DFT results

| formula | symmetry | system | theory | remark | ΔEf [eV] |
|---|---|---|---|---|---|
| MoCrAl | I4mm | neutral Mo vacancy, 27-atom cell, from the pure elements | r²SCAN | doubtful: it includes the strain energy of another functional's geometry | 1.88 |
| Li3Pb | Fm-3m, cubic | neutral H interstitial defect, supercell size: 32 atoms, chemical potential limit: Pb-rich | PET-OMAD-S (machine-learned potential) | - | 0.23 |
| SnGe7 | P3m1 | neutral Ge vacancy (site 4 of 7), 32-atom cell, Sn-rich | PET-MAD-S 1.6 (machine-learned potential) | - | 2.61 |
| Mg5CdO6 | C2/m | neutral Mg vacancy (site 2 of 3), 36-atom cell, from the pure elements | GGA-PBE | - | 7.53 |
| Ga3AlAs3Sb | Pm, monoclinic | neutral Sb self-interstitial, supercell size: 32 atoms, reference: pure elements | PET-MAD-S 1.6+D3(BJ) (machine-learned potential) | - | 3.65 |
| YbC6 | P63/mmc, hexagonal | neutral Yb-site vacancy, supercell size: 56 atoms, chemical potential limit: C-rich | GGA-PBEsol | doubtful | 0.23 |
| MoSi2-type FeAl2 | I4/mmm, tetragonal | neutral H interstitial defect, supercell size: 27 atoms, reference: pure elements | MS2 | doubtful: it includes the strain energy of another functional's geometry | 0.94 |
| hexagonal BaCoO3 | - | neutral Ba-site vacancy, supercell size: 30 atoms, reference: pure elements | GGA-PBE | doubtful: it includes the strain energy of another functional's geometry | 7.24 |
| BiYO2Te | I4mm, tetragonal | neutral Bi-site vacancy, supercell size: 25 atoms, reference: pure elements | PET-OMat-S (machine-learned potential) | - | 3.16 |
| In4PAs3 | I-42m | neutral As-on-P antisite, 32-atom cell, from the pure elements | GGA-PBEsol | doubtful: it includes the strain energy of another functional's geometry | -0.07 |
| Al6N5P | Cm, monoclinic | neutral Al-site vacancy (site 2 of 6), supercell size: 36 atoms, reference: pure elements | GGA-PBEsol | doubtful: it includes the strain energy of another functional's geometry | 1.61 |
| A7 Sb | - | neutral C interstitial defect, supercell size: 32 atoms, reference: pure elements | GGA-PBEsol | - | 3.63 |